First-principles data

## Al/H co-substituted polar orthorhombic HfO2, Al at 3.12% of the cation sublattice and H at 1.56% of the anion sublattice, fully relaxed, one Hf31AlO63H SQS, uniform switching through the tetragonal P4_2/nmc structure
DFT-PBEsol results
remark: the same calculation in r2SCAN+rVV10 missed its lab check; the tetragonal structure is distorted; real films switch at far lower fields
homogeneous-switching coercive field from the path's steepest slope, forward: 18.8 MV/cm
intrinsic E_c from the steepest slope of the path (backward): 16.9 MV/cm